[r2SCAN] Er5Si3 on Si(111), with segregated Ga: interface energy = 0.42 J/m^2
[r2SCAN+rVV10 with HSE06 band edges] Rh(111)/BeAl2O4(101): n-type barrier height = 4.87 eV
[r2SCAN+rVV10 with HSE06 band edges] Bi2GeTe4(0001) (R-3m) deposited on BiF3(100) (Pnma): VBO (Bi2GeTe4 − BiF3) = 3.04 eV
[r2SCAN+rVV10 with HSE06 band edges] 1L-PdSe2/1L-PtSSe: CBO (PdSe2 − PtSSe) = 0.175 eV
[r2SCAN+rVV10 with HSE06 band edges] NiGe(101) (Pnma) deposited on BaCl2(001) (Pnma) (remark: this method failed a lab check: a barrier's change between two metals on one substrate): n-type barrier height = 2.24 eV, p-type barrier height = 4.01 eV
[r2SCAN+rVV10 with HSE06 band edges] Ba2CaWO6(112) (I4/m) deposited on BaTiO3(11-20) (R3m): VBO (Ba2CaWO6 − BaTiO3) = -0.21 eV, CBO (Ba2CaWO6 − BaTiO3) = 0.37 eV
[HSE06] Bi in place of Ge or Si at the interface of Si0.75Ge0.25 on Si(001), 1.69×10¹⁴ per cm² (remark: the alloy is an ordered stand-in): E(impurity at interface) − E(impurity in bulk Si) = -0.04 eV, segregation energy from bulk Si0.75Ge0.25 = 0.00 eV, partition energy in Si0.75Ge0.25 relative to Si = -0.04 eV
[r2SCAN+rVV10 with HSE06 band edges] I4/mmm VNi3(101) on R-3m KSmS2(10-14) (remark: this method failed a lab check: a barrier's change between two metals on one substrate; 4f levels left out): n-type barrier height = 0.89 eV, p-type barrier height = 2.20 eV
[r2SCAN] largely disordered Al3Os on top of Al2O3 (remark: a learned potential made the glass): work function of the separated electrode = 4.128 eV, work of adhesion Wad for rigid separation = 2.439 J/m^2
[r2SCAN+rVV10 with HSE06 band edges] TiGe2(010) (Fddd) deposited on SnNb2O6(001) (C2/c) (remark: this method failed a lab check: a barrier's change between two metals on one substrate): n-type barrier height = 0.37 eV, p-type barrier height = 2.11 eV
[r2SCAN] ZnO(10-10) contacted by HfSi2: interface energy = -1.83 J/m^2
[r2SCAN+rVV10] I41/a CaZnF4(001) on I-4 ZnGa2S4(100): work of separation (WoS) = 0.73 J/m^2, smallest cross-interface atomic separation = 1.83 Å, interface dipole Δ = -0.79 eV
[r2SCAN+rVV10] P63/mmc YCuO2(11-22) on F-43m AlSb(100): work of separation (WoS) = 1.94 J/m^2, smallest cross-interface atomic separation = 1.71 Å, interface dipole Δ = -1.10 eV
[r2SCAN+rVV10] film of Ba2TiO4(10-1) (P21/c) on GaSb(110) (F-43m): work of separation (WoS) = 0.88 J/m^2, smallest cross-interface atomic separation = 1.88 Å, interface dipole Δ = -2.07 eV
[r2SCAN with hybrid band edges] Hf0.8Nb0.2O2.1 gate dielectric on GaN (remark: a learned potential made the glass): VBO (GaN − Hf0.8Nb0.2O2.1) = 0.941 eV
[r2SCAN] Hf0.6Ga0.4O1.31N0.33 gate dielectric on SiGe3 (remark: a learned potential made the glass; this method failed its lab check): gate insulator density ρ_ins = 7.750 g/cm3, ion-clamped dielectric constant of the insulator = 4.307
[r2SCAN+rVV10 with HSE06 band edges] monolayer SnSe2 on W(111) (remark: the sheet didn't stay whole; this method failed a lab check: a barrier's change between two contacts, against spectra): n-type barrier height = 0.695 eV, p-type barrier height = 0.74 eV
[r2SCAN+rVV10] Cr(110)/Pd2Si(11−21): interfacial cleavage energy = 3.56 J/m^2, Wad (capped at 2γ_metal) = 3.56 J/m^2, interfacial spacing d = 1.92 Å
[r2SCAN] crystalline Re on top of HfSiO4, with 2 O/nm² at the interface (remark: a learned potential made the glass): work function of the separated electrode = 5.074 eV, work of adhesion Wad for rigid separation = 1.186 J/m^2
[r2SCAN] SiO2(amorphous)/HfO2(largely crystalline) with a layer of 50% Y–50% Zr mixed oxide (remark: a learned potential made the glass): ΔVth = -0.286 V, increase in stack thickness = 2.604 Å, per-cation energy referenced to the corresponding crystalline oxide = 0.151 eV
[r2SCAN+rVV10] Fm-3m HoAs(100) on F-43m GaAs(100): smallest cross-interface atomic separation = 2.83 Å, interface dipole Δ = -0.82 eV
[r2SCAN] largely disordered Y3Ni on top of Al2O3, with 2 O/nm² at the interface (remark: a learned potential made the glass; this method failed its lab check): effective gate work function φm,eff = 3.354 eV
[r2SCAN] MnTi on top of Al2O3 (remark: a learned potential made the glass; this method failed a lab check: effective work function on HfO₂): effective gate work function φm,eff = 3.620 eV
[r2SCAN+rVV10] P41212 SiO2(100) on P63/mmc Ru(10-11) (remark: this method missed its lab check): total (electronic + ionic) out-of-plane dielectric constant of the film = 4.11